{"compound": "O-site vacancy in 2:1 In:Zn amorphous oxide (cation atomic ratio)", "method": "r2SCAN", "remark": "a learned potential made the glass; not checked against measurements; the RPA puts such levels lower in energy; some of its traps are shallow in r2SCAN, and may ionise in a larger cell; leaves out sites that trap nothing; at some sites another trap is over 1 eV lower", "site-to-site variation (standard deviation) of the +2/0 defect level [eV]": 0.30, "site-to-site variation (standard deviation) of the +2/0 level, after any energetically favourable hop at each charge [eV]": 0.27}
{"compound": "sphalerite (zinc monosulfide)", "system": "Mo_{i}, with the pure elements as reservoirs", "method": "rev-vdW-DF2 with HSE06 band edges", "remark": "a lower state may be missing; not checked against measurements", "defect formation energy E^f for a mid-gap Fermi level [eV]": 4.54, "equilibrium charge state for a mid-gap Fermi level [e]": 1}